WC predicts that the (11-20) surface of GaBP2 (space group P3m1) (8.8 Å film) has an IP of 4.94 eV.

HSE06@PBE predicts that a (001)-oriented surface of rocksalt magnesium sulfide (10.4 Å thin film) has an IP of 6.24 eV.

rev-vdW-DF2 gives a 2D form of Hf1 O3 Sn1 (space group R-3, no. 148) (1-layer-thick film) an IP of 5.67 eV.

revPBE gives the (110) surface of Ge (space group Ia-3) (7.4 Å film, hydrogen-capped) an IP of 4.42 eV.

HSE06@PBE gives a (100)-oriented surface of Mg1 Te3 Zn2 (space group Imm2, no. 44) (10.9 Å thin film) an IP of 5.84 eV.

PBE gives a 2D form of Hf1 S5 Se1 Zr1 an IP of 5.73 eV.

PBE0@PBE predicts that a (100)-oriented surface of polar orthorhombic zirconia (5.3 Å thin film) (remark: doubtful: a label or description may not fit the structure that was computed) has an IP of 8.93 eV.

r2SCAN+D3(BJ) predicts that a sheet of CuInTe2 (space group P-4m2) (5 layers) has an IP of 4.51 eV.

LDA predicts that the (10-10) surface of wurtzite AlP (space group P63mc) (6.6 Å film) has an IP of 5.90 eV.

HSE06@PBE predicts that a (010)-oriented surface of Al1 Ga1 N4 Y2 (space group Cm, no. 8) (8.7 Å thin film) has an IP of 4.30 eV.

r2SCAN predicts that a (110) film of SrCa2F6 (about 10 Å thick ({111} on the underlying cubic axes), with Br for the outermost F) has an IP of 7.95 eV.

HSE06@PBE predicts that a sheet of InGaSSe (space group R3m) (1 layer) (remark: doubtful) has an IP of 6.89 eV.